{"compound": "SrLaNiO₄", "space_group": "Cmcm, orthorhombic", "system": "substitutional Ti impurity at the La site (TiLa), 1 out of 4", "method": "HSE06", "remark": "doubtful", "ΔE_sub [eV]": -2.5}